Cr3N2 [R-3m] | PET-OMat-S (machine-learned potential) | bulk elastic modulus: 139 GPa
B<sub>5</sub>P<sub>4</sub>Sb [Imm2, orthorhombic] | PBEsol | bulk elastic modulus: 153 GPa
TeSe<sub>5</sub> [C2, monoclinic] | LDA | bulk elastic modulus: 40 GPa
Ti<sub>2</sub>Pt<sub>2</sub>Au<sub>2</sub>InAl [P-4m2, tetragonal] | PBEsol | bulk elastic modulus: 163 GPa